Calculated properties

| Compound | Space group | System | Functional | Remark | Smallest-magnitude principal value of the ¹⁹⁵Pt hyperfine tensor [MHz] | Principal component of A(¹⁹⁵Pt) with the middle absolute value [MHz] | ¹⁹⁵Pt principal hyperfine coupling constant (largest in magnitude) [MHz] | Core-polarization part of the isotropic ¹⁹⁵Pt hyperfine coupling [MHz] |
|---|---|---|---|---|---|---|---|---|
| diamond cubic Si | #227 | complex formed by Pt at a substitutional site and O in an interstitial position, charge -1, spin 1/2, about Cs symmetry, nucleus: Pt with 4 Si at 2.29 to 2.34 Å, part of the defect and with the most spin | HSE06 | transition-metal guests' couplings missed their lab check; sensitive to the k-mesh; much of the isotropic part may be the PAW potential's error; rough, as it's sensitive to the k-mesh; the orbital term is left out, and may be large | 116 | -662 | -780 | -94.7 |